Calculated properties

Calculations on Fe2Ir [Cmcm] with r²SCAN (remark: not the ground state) yield a density of states within about 0.2 eV of the Fermi level of 1.435 states/eV per atom, a spin polarisation near the Fermi level of -15.92 % and a largest spin moment on one atom of 2.735 μB.